1. tetragonal LaScGa₂ (P4/mmm): DFT-PBEsol c33 117.6 GPa, c44 56.30 GPa, ν_H 0.284
2. Ni6Ga8Al (R-3): DFT-PBEsol c33 313.8 GPa, c44 69.90 GPa, ν_H 0.272, longitudinal sound velocity v_l (polycrystalline) 5.657 km s⁻¹, transverse elastic wave velocity in the polycrystal 3.166 km s⁻¹, Debye characteristic temperature from elastic data 440.8 K
3. trigonal Na₂ThP₂ (P3̄m1): DFT-PBEsol c33 60.77 GPa, c44 30.25 GPa, ν_H 0.240, longitudinal sound velocity v_l (polycrystalline) 4.409 km s⁻¹, transverse elastic wave velocity in the polycrystal 2.580 km s⁻¹, Debye characteristic temperature from elastic data 295.1 K
4. tetragonal Zr₄PtGa (I422): DFT-PBEsol c33 165.1 GPa, c44 43.61 GPa, ν_H 0.404, longitudinal sound velocity v_l (polycrystalline) 4.362 km s⁻¹, transverse elastic wave velocity in the polycrystal 1.748 km s⁻¹, Debye characteristic temperature from elastic data 218.4 K
5. tetragonal ZrCoGe (P4/nmm): DFT-PBEsol c33 295.4 GPa, c44 81.18 GPa, ν_H 0.271, longitudinal sound velocity v_l (polycrystalline) 5.946 km s⁻¹, transverse elastic wave velocity in the polycrystal 3.334 km s⁻¹, Debye characteristic temperature from elastic data 445.1 K
6. Ta5Ga2C3 (R-3m): DFT-PBEsol c33 358.8 GPa, c44 166.3 GPa, ν_H 0.242
7. hexagonal Ru₇Ir₃ (P6̄m2): DFT-PBEsol c33 714.7 GPa, c44 158.7 GPa, ν_H 0.268
8. La5RuTe4 (I4/m): DFT-PBEsol c33 118.7 GPa, c44 16.39 GPa, ν_H 0.284, longitudinal sound velocity v_l (polycrystalline) 3.652 km s⁻¹, transverse elastic wave velocity in the polycrystal 2.004 km s⁻¹, Debye characteristic temperature from elastic data 210.3 K
9. La3MnInS7 (P63): DFT-PBEsol (remark: not the ground state) c33 58.74 GPa, c44 29.85 GPa, frequency of the highest optical mode at Γ in the computed cell 354.7 1/cm, maximum atom-resolved spin moment 4.175 Bohr magnetons, ν_H 0.292, longitudinal sound velocity v_l (polycrystalline) 4.247 km s⁻¹
10. trigonal NiCu₅Al₄ (P3m1): DFT-PBEsol c33 201.5 GPa, c44 36.28 GPa, ν_H 0.333
11. tetragonal BaNiGa₃ (I4mm): DFT-PBEsol c33 103.0 GPa, c44 40.62 GPa, ν_H 0.299, longitudinal sound velocity v_l (polycrystalline) 4.017 km s⁻¹, transverse elastic wave velocity in the polycrystal 2.149 km s⁻¹, Debye characteristic temperature from elastic data 262.9 K
12. tetragonal ZrRhCuSi₂ (I4̄m2): DFT-PBEsol c33 302.6 GPa, c44 87.26 GPa, ν_H 0.316, longitudinal sound velocity v_l (polycrystalline) 6.279 km s⁻¹, transverse elastic wave velocity in the polycrystal 3.257 km s⁻¹, Debye characteristic temperature from elastic data 445.1 K